When orthorhombic ZrW2MoSe8 (No. 25) is calculated with rev-vdW-DF2, the E_f is -0.69 eV atom⁻¹.
We ran r2SCAN meta-GGA on orthorhombic FeMo5Co (No. 38) and found that its E_f is 0.17 eV atom⁻¹.
We ran SCAN+rVV10 on monoclinic FeNb2O6 (No. 12) (remark: doubtful: it includes the strain energy of another functional's geometry) and found that its E_f is -2.64 eV atom⁻¹.
When CuNiAl3 (Cmcm) is calculated with r2SCAN+rVV10 (remark: doubtful: it includes the strain energy of another functional's geometry), the E_f is -0.30 eV atom⁻¹.
When monoclinic AuAg6In2 (No. 12) is calculated with DFT (PBEsol), the E_f is -0.09 eV atom⁻¹.
When a two-dimensional (2D) nanosheet of tetragonal TiTe (No. 129) (1 layer) is calculated with HSE06+D3(BJ) (remark: doubtful: it includes the strain energy of another functional's geometry), the E_f is -0.58 eV atom⁻¹.
We ran SOGGA on monoclinic TaTi3P4 (No. 5) (remark: doubtful: it includes the strain energy of another functional's geometry) and found that its E_f is -1.08 eV atom⁻¹.
When In3GaP3Sb (Amm2) is calculated with PET-OMat-S (machine-learned potential), the E_f is -0.21 eV atom⁻¹.
We ran vdW-DF-C09 on trigonal Cs2TaCl6 (No. 164) and found that its E_f is -2.01 eV atom⁻¹. When Cs2TaCl6 (Fm-3m) is measured, the formation enthalpy is -1711 kJ/mol (single crystal, 298 K).
We ran HSE06 hybrid DFT on trigonal ScPd2AgGa2 (No. 164) (remark: doubtful: it includes the strain energy of another functional's geometry) and found that its E_f is -0.72 eV atom⁻¹.
When orthorhombic SrMgAu (No. 62) is calculated with SevenNet-0 (machine-learned potential), the E_f is -0.61 eV atom⁻¹.
When a sheet of Sn2Te3 (R-3m) (1 layer) is calculated with PET-OMAD-S (machine-learned potential) (remark: doubtful: it includes the strain energy of another functional's geometry), the E_f is -0.18 eV atom⁻¹.
We ran optB88-vdW on tetragonal Sc5Ru4Rh (No. 123) (remark: doubtful: it includes the strain energy of another functional's geometry) and found that its E_f is -0.73 eV atom⁻¹.
When trigonal Sr3NbAl2O9 (No. 164) is calculated with HSE06 hybrid DFT, the E_f is -2.90 eV atom⁻¹.
We ran HSE06 hybrid DFT on MgIr4 (I4/m) (remark: doubtful: it includes the strain energy of another functional's geometry) and found that its E_f is -0.16 eV atom⁻¹.
We ran SCAN+rVV10 on orthorhombic CaPtGe (No. 44) (remark: doubtful: it includes the strain energy of another functional's geometry) and found that its E_f is -1.09 eV atom⁻¹.
We ran revTPSS on tetragonal MgTe (No. 136) and found that its E_f is -0.88 eV atom⁻¹. In experiments on MgTe (wurtzite (B4), P63mc), the formation enthalpy is -208 kJ/mol (298 K).
We ran optPBE-vdW on tetragonal Ta8Rh2GaSn (No. 89) and found that its E_f is -0.10 eV atom⁻¹.
When tetragonal FeRh3Al2 (No. 123) is calculated with DFT (PBEsol), the E_f is -0.73 eV atom⁻¹.
We ran DFT (PBEsol) on HfTi3As2P2 (P3m1) and found that its E_f is -1.21 eV atom⁻¹.
When tetragonal Ti4MnTe4 (No. 87) is calculated with DFT (PBEsol), the E_f is -0.65 eV atom⁻¹.
When hexagonal ZrCuSn (No. 186) is calculated with MACE-MPA-0 (machine-learned potential), the E_f is -0.41 eV atom⁻¹.
We ran DFT (PBEsol) on orthorhombic Ag3AsSe4 (No. 31) and found that its E_f is -0.03 eV atom⁻¹.
When CaFeC (P4/nmm) is calculated with optB86b-vdW (remark: doubtful: it includes the strain energy of another functional's geometry), the E_f is -0.19 eV atom⁻¹.